Computed values

## NaH₂P₃O₆F₆ [Cmc2₁]
r²SCAN+rVV10 results
cell volume per atom: 14.4 Å³/atom

## K2CaMgBi2 [Pccm]
HSE06 results
calculated energy band gap: 1.28 eV